Calculated properties

gas-phase protolysis Pt(MeCp)(CH3)3 + H2O2 → Pt(MeCp)(CH3)2(OOH) + CH4
functional: ωB97X-D3(BJ)
Pt-O distance (new bond in the first product): 2.00 Å
Pt-O Mayer bond order (new bond in the first product): 0.77
Hirshfeld charge on the Pt in the first product: 0.53 e
H-C distance (new bond in the second product): 1.10 Å
H-C Mayer bond order (new bond in the second product): 1.00

4H-silicon carbide, arsenic–nitrogen complex (As_Si–N_C), 4H polytype, charge +1, spin 1/2, on the hexagonal site of C and the quasi-cubic site of Si, about Cs symmetry, nucleus: C with 3 Si at 1.88 to 1.91 Å and 1 As at 1.92 Å, 1.92 Å from the atom with the most spin, mean of 2 alike
functional: r²SCAN on HSE06 geometries
remark: in a test radical the isotropic part was over 25% off the all-electron value
isotropic ¹³C hyperfine coupling a: 17.2 MHz
axial ¹³C hyperfine coupling b (A∥ = a + 2b): 5.11 MHz

bulk Si (Fd-3m) containing As_Si defects at a site fraction of 0.781% (3.9×10²⁰ cm⁻³), periodic neutral impurities, r2SCAN lattice of the undoped host, spin-orbit coupling neglected
functional: TASK on r²SCAN geometries
remark: not checked against measurements
band velocity relative to the undoped band's (corrected for the array's band folding, at the Fermi surface): 0.98
spectral weight kept by the unfolded band (at the Fermi surface): 87 %
share of the band on As (at the Fermi surface): 3.9 %
share of the band on the replaced atom before doping (at the Fermi surface): 0.8 %

Al-doped Σ11(332)[1-10] symmetric tilt grain boundary in bcc Mo, replacing Mo, 4.3 solute atoms per nm²
functional: PBEsol + Landauer transport
remark: the same calculation in r2SCAN missed its lab check on pure metals' clean boundaries; may not be converged
specific resistance added to the clean boundary's: -0.044 fΩ m²
specific resistance: 0.841 fΩ m²
mean electron reflection probability: 51.2 %
Landauer conductance per area: 0.6084 ×10¹⁵ S/m²

clean W(110), Mo(C6H6)2 adsorbed on a full inhibitor layer of bis(dimethylamino)dimethylsilane (bound by SiMe2(NMe2)2 → SiC4H12N* + C2H6N*; 1.3 per nm²), surface cell area 1.48 nm², p = 10 Pa
functional: transition-state theory on r²SCAN+rVV10
remark: not checked against measurements; a structure isn't fully relaxed; with estimated vibrations
log10 of the equilibrium fractional coverage by the intact molecule, ignoring reactions (250 °C): -7.3

[Zn(NH3)4]²⁺(aq), tetrahedral, S = 0
functional: B3LYP-D4/C-PCM with no outer waters
highest harmonic wavenumber: 3558 cm-1

amorphous AlOF, reaction Al(CO)2* + 3 F* → Al vacancy + AlF3(CO)2(g) at a top Al atom (originally bonded to 4 F and 2 O), in a rebuilt form of the surface, 1.39 nm² cell
functional: ωB97M-V//r²SCAN+rVV10
remark: not checked against measurements; a state may be metastable; one site of one small amorphous model
desorption energy of the etch product: 3.32 eV

gaseous ZrCpH3, name: (cyclopentadienyl)trihydridozirconium
functional: B2GP-PLYP-D3(BJ)//ωB97X-D3(BJ)
remark: not checked against measurements
vertical ionization energy: 9.74 eV
adiabatic ionization energy (the cation is rearranged): 7.21 eV
vertical electron affinity: 0.21 eV
adiabatic electron affinity: 0.57 eV
anion vertical detachment energy: 0.82 eV